With DFT (r2SCAN), we obtain for AuSi2P3 (Imm2) a magnetic moment per atom of 0.00 Bohr magnetons per atom.
Calculations on Ta2Os (P-3m1) with DFT (PBE) yield a magnetic moment per atom of 0.00 Bohr magnetons per atom.
Calculations on K5BiO5 (C2/m) with DFT (r2SCAN) yield a magnetic moment per atom of 0.00 Bohr magnetons per atom.
With DFT (r2SCAN), we obtain for Tl9CeTe6 (I4/m) a magnetic moment per atom of 0.06 Bohr magnetons per atom.
With hybrid DFT (HSE06), we obtain for Li4ZrTiN4 (P2) a magnetic moment per atom of 0.00 Bohr magnetons per atom.
Calculations on Re3Be2Si4 (Immm) with DFT (r2SCAN) (remark: the magnetic order is undecided) yield a magnetic moment per atom of 0.03 Bohr magnetons per atom.
Calculations on Cs2I (Pnma) with DFT (PBE) yield a magnetic moment per atom of 0.00 Bohr magnetons per atom.
Calculations on Pb2CrVO6 (P21/m) with r2SCAN+U yield a magnetic moment per atom of 0.30 Bohr magnetons per atom.
Calculations on Ba3Cd2O4Br2 (I4/mmm) with hybrid DFT (HSE06) yield a magnetic moment per atom of 0.00 Bohr magnetons per atom.
With r2SCAN+U, we obtain for CaCo4O5 (Pbcn) a magnetic moment per atom of 0.00 Bohr magnetons per atom.
Calculations on OsTeSe (Pmn2_1) with r2SCAN+rVV10 yield a magnetic moment per atom of 0.00 Bohr magnetons per atom.
With DFT (r2SCAN), we obtain for thulium oxyselenide (P-3m1) (remark: 4f moments left out) a magnetic moment per atom of 0.00 Bohr magnetons per atom.